crystal	symmetry	system	theory	remark	P_min (q = 0), lowest principal value of the elastic dipole tensor Pij (P > 0 for expansion) [eV]	middle principal value of the elastic dipole tensor Pij at q = 0 (positive = expands the crystal) [eV]	largest eigenvalue of the defect force-dipole tensor at charge 0 (positive when the defect expands the lattice) [eV]
InGaZnO4	P2/m	Ga on Zn's site next to Li on Zn's site, with its cations ordered, in its lowest form at each charge	DFT-HSE06	not checked against measurements	-5.9	-4.9	-4.3